Computed values

P21/m HfSe3(001) on F-43m BAs(110) | r²SCAN+rVV10 | work of separation: 0.455 J/m² | shortest distance across: 2.03 Å | interface dipole: 0.00331 eV
HfSiO4(101) grown on ZnSe(110) | r²SCAN+rVV10 | work of separation: 0.581 J/m² | shortest distance across: 1.98 Å | interface dipole: -1.22 eV
ML ZrS2 in contact with Pd(100) | r²SCAN+rVV10 with HSE06 band edges (remark: this method failed a lab check: a barrier's change between two contacts, against spectra) | electron barrier: 0.629 eV | hole barrier: 1.36 eV
Fm-3m Au(100) on P21/c SrBiO3(010), fit 2 | r²SCAN+rVV10 with HSE06 band edges (remark: this method failed a lab check: a barrier's change between two metals on one substrate) | electron barrier: 0.466 eV | hole barrier: 0.624 eV
AlO2H(100)/monoclinic Ga2O3(100) interface | r²SCAN+rVV10 with HSE06 band edges | valence offset (film less substrate): -0.924 eV | conduction offset (film less substrate): 2.76 eV
HfS2 on MoTeSe | r²SCAN+rVV10 with HSE06 band edges | electron barrier from the lower sheet into the upper: -0.644 eV
Cd4OS3 (#121) | r2SCAN | smallest cell that fits GaN(0001) within 2%: 176 Å² | strain at the best simple match to GaN(0001): 12.0 %
MgPd(111) grown on Cu2CdSiSe4(010) | r²SCAN+rVV10 (remark: this method failed a lab check: work of separation) | work of separation: 1.27 J/m²